Simulation summary

TiHF3 adsorbed on Al-terminated Al3Ti(110); optB88-vdW//rev-vdW-DF2 (remark: the same calculation in rev-vdW-DF2 missed its lab check); formation energy (against Ti(s), HF(g) and H2(g)): -6.69 eV
elemental silicon in Fd-3m, under a constant hydrostatic tension of 2 GPa, in tension along [100], other stresses relaxed, stress and strain counted from the hydrostatic state; r2SCAN; strain enthalpy (at 15% tensile strain): 191.4 meV/atom; strain enthalpy (at 17.5% tensile strain): 257.5 meV/atom; strain enthalpy (at 20% tensile strain): 331.2 meV/atom; strain enthalpy (at 22.5% tensile strain): 410.7 meV/atom; strain enthalpy (at 25% tensile strain): 494.1 meV/atom; strain enthalpy (at 27.5% tensile strain): 579.8 meV/atom
clean Ru(0001), C atom (in CH3In; bonded to 3 H and In) of reacted InMe3 (split into CH3In (on Ru) and 2 × CH3 (on Ru)), coverage 0.99 per nm²; r2SCAN+rVV10 (remark: other products may be lower); bond length C-H: 1.09 Å; bond length C-In: 2.15 Å; height above the adsorbate-free surface's top heavy atom: 4.4 Å
ordered Hf0.5Zr0.5O2 in Cmmm, Y_Hf; DD-RSH-CAM (remark: a lower state may be missing; this method missed its lab check on levels); zero phonon line (electron capture at charge 0): 5.11 eV; relaxation energy (electron capture at charge 0): 1.63 eV; mean phonon energy (electron capture at charge 0): 49 meV; lower bound on the Huang Rhys factor (electron capture at charge 0): 33.0; classical barrier to nonradiative capture (electron capture at charge 0): 1.87 eV; emission peak if radiative (electron capture at charge 0): 3.48 eV
amorphous indium gallium oxide with an atomic In:Ga ratio of 1:2, O vacancy (charge +1; the missing O was bonded to 1 In and 2 Ga; nearest metals Ga at 1.7 Å, In at 1.9 Å, Ga at 2.3 Å, In at 2.7 Å and Ga at 3.5 Å); r2SCAN (remark: not checked against measurements; a learned potential made the glass; this form is never the stable one in HSE06); standard deviation of the whole ESR pattern from In, Ga and H hyperfine splittings: 135.9 mT; standard deviation of the whole ESR pattern from In, Ga and H hyperfine splittings (without the nucleus that adds most): 84.1 mT; participation ratio of the spin (as a share of a cell of about 180 atoms): 0.037
monoclinic hafnium dioxide in P21/c, N_O, on the O site with 3 Hf neighbours at a mean 2.08 Å, net spin 0 μB at charge +3 and 1 μB at charge +2, in a metastable form at charge +2; DD-r2SCAN (remark: one charge is never the lowest (negative U); a lower electronic state was found; such values missed their lab check); vertical emission energy if radiative (electron capture at charge +3): 0.66 eV
gas-phase reaction Ba(acnac)2 → Ba(acnac) + acnac, acnac: 4-methylamino-3-penten-2-onato; a collision-limit estimate on ωB97M-V//PBE0-D3(BJ) (remark: not checked against measurements); log10 of an upper bound on the high-pressure rate constant in s⁻¹ (200 °C): -27.2; log10 of an upper bound on the high-pressure rate constant in s⁻¹ (300 °C): -18.9; log10 of an upper bound on the high-pressure rate constant in s⁻¹ (400 °C): -13.1
AlN(10-10), with one F on each top Al and one H on each top N, after adsorbing 2.2 HF per nm², 0.93 nm² cell; r2SCAN+rVV10 (remark: a rebuilt layer, which a real surface needn't reach); mean Bader charge before the modification (surface N bonded to 1 H of the added atoms): -2.50 e; mean Bader charge after the modification (surface N bonded to 1 H of the added atoms): -2.09 e; mean length of the intact back bonds to Al before the modification (surface N bonded to 1 H of the added atoms): 1.881 Å; mean length of the intact back bonds to Al after the modification (surface N bonded to 1 H of the added atoms): 1.887 Å